r2SCAN+rVV10, from the Fermi surface predicts that the potassium zirconium selenide KZrSe2 in #194 has an average plasma frequency ωp of 2.45 eV.
DFT (r2SCAN) gives Si3P2 in P3m1 a volume per atom of 21.2 Å^3/atom.